First-principles data

Compound  Space group  Case  Theory  Remark  Result
Pb2SSe  Pmm2, No. 25  -0.5% [010] uniaxial strain  PET-OMAD-S (machine-learned potential)  doubtful  energy relative to the unstrained cell 0.279 meV/atom; uniaxial stress, positive in tension -0.665 GPa
CdZnSSe  R3m, No. 160  +1% (0001) biaxial strain, out-of-plane dimension fixed  PBEsol  -  energy relative to the unstrained cell 1.887 meV/atom; mean in-plane stress, positive in tension 1.263 GPa
Li4Cl3Br  C2/m  -1.5% biaxial strain in the (001) plane  PBEsol  -  energy relative to the unstrained cell 1.891 meV/atom; mean in-plane stress, positive in tension -1.119 GPa
Mg3CdZn2O6  P3m1  -1% uniaxial strain along [11-20]  SevenNet-l3i5 (machine-learned potential)  -  energy relative to the unstrained cell 0.431 meV/atom; uniaxial stress, positive in tension -1.057 GPa
PtAuIn2Ge2  R-3m, No. 166  +0.8% [11-20] uniaxial strain  SevenNet-l3i5 (machine-learned potential)  -  energy relative to the unstrained cell 0.152 meV/atom; uniaxial stress, positive in tension 0.267 GPa
cadmium metastannate  C2/m, No. 12  -2% isotropic strain within the (001) plane  PET-OMAD-S (machine-learned potential)  -  energy relative to the unstrained cell 4.904 meV/atom; mean in-plane stress, positive in tension -2.977 GPa
lithium monoboride  P63/mmc, No. 194  [0001], [1-100] shear strain component = +2.25%  PET-OMat-S (machine-learned potential)  -  energy relative to the unstrained cell 0.140 meV/atom; shear stress 0.168 GPa
orthorhombic perovskite SRO  -  -2% [001] uniaxial strain  SevenNet-l3i5 (machine-learned potential)  -  energy relative to the unstrained cell 2.038 meV/atom; uniaxial stress, positive in tension -2.545 GPa
GaAlPAs  R3m  +0.5% biaxial strain in the (11-20) plane  PET-OMAD-S (machine-learned potential)  -  energy relative to the unstrained cell 0.537 meV/atom; mean in-plane stress, positive in tension 0.768 GPa
MoPt  P-6m2, No. 187  -3% (0001) biaxial strain, out-of-plane dimension fixed  MEAM (force field)  -  energy relative to the unstrained cell 63.48 meV/atom; mean in-plane stress, positive in tension -24.00 GPa
Ba2TiRuO6  P4/mmm, No. 123  +1.5% (100) biaxial strain, out-of-plane dimension fixed  PET-OMat-S (machine-learned potential)  -  energy relative to the unstrained cell 6.408 meV/atom; mean in-plane stress, positive in tension 4.995 GPa
In2AlN3  Cmc21, No. 36  +3% (001) biaxial strain, out-of-plane dimension fixed  PBE  -  energy relative to the unstrained cell 24.36 meV/atom; mean in-plane stress, positive in tension 9.018 GPa
HfTi2VS8  Pmmm, No. 47  +1% isotropic strain within the (100) plane  SevenNet-0 (machine-learned potential)  -  energy relative to the unstrained cell 1.429 meV/atom; mean in-plane stress, positive in tension 1.129 GPa
willemite-II silicon nitride  -  +3% (001) biaxial strain, out-of-plane dimension fixed  GFN1-xTB (tight binding)  -  energy relative to the unstrained cell 26.57 meV/atom; mean in-plane stress, positive in tension 12.83 GPa
Cd2ZnSe3  P3m1  -1.5% biaxial strain in the (11-20) plane  Stillinger-Weber (force field)  -  energy relative to the unstrained cell 4.075 meV/atom; mean in-plane stress, positive in tension -1.722 GPa
AuBe5-type HfNi5  -  [110], [001] shear strain component = +4.5%  PBEsol  -  energy relative to the unstrained cell 8.247 meV/atom; shear stress 4.890 GPa